Compound, System, Functional, Remark, "Segregation energy for the energetically preferred site, interstitial solute in bulk NiAl as reference (negative = stable segregation) [eV]"
oxygen atom in an interstitial hole at the Σ5 (310)[001] symmetric tilt coincidence-site-lattice boundary in CsCl-structure NiAl, areal solute density 1/0.78 nm⁻², r²SCAN, not checked against measurements, -2.10